Computed values

compound & space group & case & functional & mean linear thermal expansion coefficient from 300 to 800 K by molecular dynamics with a DFT-corrected potential [10⁻⁶/K] \\
\hline
orthorhombic HgCa$_{2}$AsP & Cmc2$_{1}$ & temperature: 800 & PET-MAD corrected by r2SCAN+rVV10, by classical dynamics & 18.2 \\